Computed values

Crystal & Symmetry & Functional & Remark & Energy above the hull (EAH) [meV/atom] & ρ$_{calc}$ [g/cc] \\
\hline
monoclinic Sm$_{2}$PrRb$_{3}$Se$_{6}$ & No. 12 & r²SCAN+rVV10 & 4f levels left out & 1 & 5.10 \\